DFT results

layered hexagonal AlN in P63/mmc, In substituting for Al, 1 in 16
functional: LDA
calculated widest band gap in the vicinity of the Fermi level: 2.974 eV
calculated electronic gap between occupied and empty levels: 2.974 eV
measured: undoped AlN (phase not stated): band gap 6.2 eV (extrapolated to 0 K, Varshni fit)

PtSe2, neutral Se vacancy in a sheet, 36-atom cell
functional: GFN1-xTB (tight binding)
calculated widest band gap in the vicinity of the Fermi level: 0.664 eV
calculated electronic gap between occupied and empty levels: 0.664 eV

Ti$_3$GeO$_8$ in P2/m
functional: rev-vdW-DF2
calculated widest band gap in the vicinity of the Fermi level: 1.543 eV
calculated electronic gap between occupied and empty levels: 1.543 eV

hexagonal GeO$_2$, Bi on the Ge site (Bi$_\text{Ge}$), x_Bi = 11.1%
functional: PBEsol
calculated widest band gap in the vicinity of the Fermi level: 1.945 eV
calculated electronic gap between occupied and empty levels: 0.094 eV
measured: undoped GeO2 (hexagonal, quartz type, P3121): band gap 6.6 eV

R8 Si, Ge substitutional (Ge$_\text{Si}$) (site 2 of 2), 1/32 substitution
functional: HSE06
calculated widest band gap in the vicinity of the Fermi level: 0.268 eV
calculated electronic gap between occupied and empty levels: 0.268 eV
measured: Si (Fd-3m): band gap 1.14 eV (undoped)

Ru4Ge3Si in R3, Co substituting for Ru (next to 6 Ge, 6 Ru and 1 Si), 1 in 16
functional: r2SCAN0
remark: doubtful
calculated widest band gap in the vicinity of the Fermi level: 0.572 eV
calculated electronic gap between occupied and empty levels: 0.000 eV

InGaZnO4 in R3m, Pb substituting for Ga, 1 in 4
functional: RPBE
calculated widest band gap in the vicinity of the Fermi level: 0.610 eV
calculated electronic gap between occupied and empty levels: 0.000 eV
measured: undoped InGaZnO4 (R-3m): band gap 3.5 eV (single crystal)

ordered Mg$_{0.2}$Zn$_{0.8}$Se$_{0.6}$Te$_{0.4}$ in Cm, neutral Zn on the Te site (Zn$_\text{Te}$) (next to 4 Zn), 30-atom simulation cell
functional: r2SCAN+D4
calculated widest band gap in the vicinity of the Fermi level: 0.823 eV
calculated electronic gap between occupied and empty levels: 0.823 eV